r²SCAN+rVV10 with HSE06 band edges gives single-layer arsenene/Td-MoTe2 (remark: this method failed a lab check: a barrier's change between two contacts, against spectra) an n-type barrier height of 1.211 eV and a p-type barrier height of 0.894 eV.
r²SCAN with HSE06 band edges predicts that Ti3Ir on Si(110) (remark: this method failed its lab check) has an n-type barrier height of 0.32 eV and a p-type barrier height of 0.80 eV.
r²SCAN with HSE06 band edges predicts that Si (001) contacted by PdBi2 (remark: this method failed its lab check) has an n-type barrier height of 0.62 eV and a p-type barrier height of 0.50 eV.
r²SCAN with hybrid band edges predicts that amorphous Ca0.9B0.1O1.05 on GaN (remark: a learned potential made the glass; this method failed a lab check: barrier for electrons) has a ΔE_c (barrier for electrons) of 1.501 eV.
r²SCAN+rVV10 with HSE06 band edges predicts that HfB2 (0001)/Pr2O2Se (0001) (remark: this method failed a lab check: a barrier's change between two metals on one substrate; 4f levels left out) has an n-type barrier height of 0.47 eV and a p-type barrier height of 2.53 eV.
r²SCAN with HSE06 band edges gives SiGe (001) contacted by Sc3Si5 an n-type barrier height of 0.31 eV and a p-type barrier height of 0.73 eV.
r²SCAN+rVV10 with HSE06 band edges predicts that TiB2 (0001)/YFeO3 (110) (remark: this method failed a lab check: a barrier's change between two metals on one substrate) has an n-type barrier height of 0.97 eV and a p-type barrier height of 2.66 eV.
r²SCAN+rVV10 with HSE06 band edges predicts that In (001)/CdTe (100) (remark: this method failed a lab check: a barrier's change between two metals on one substrate) has an n-type barrier height of 0.52 eV and a p-type barrier height of 0.77 eV. In experiments on In on CdTe, the Schottky barrier for electrons is 0.69 eV (300 K, n-type, highest reported value).